Simulation summary

[LAK on r2SCAN geometries] a-InGaZnO4 (low density, 5.53 g/cc), In atom (bonded to 5 O at 2.05 to 2.22 Å), sample 3, generated by quenching, no defect introduced (remark: such values missed their lab check, which had only other elements; a learned potential made the glass): nuclear quadrupole interaction constant C_Q(¹¹⁵In) = 148 MHz